Calculated properties

Zn$_2$Si$_5$O$_{12}$ (space group C2, no. 5); r2SCAN meta-GGA; volume: 13.2 Å³/atom
BiSbF$_7$ (space group P1, no. 1); r²SCAN+rVV10; electron self-trapping energy: 1.72 eV; depth of the self-trapped electron's level: 3.53 eV; self-trapping energy of an electron on a metal or metalloid: 1.72 eV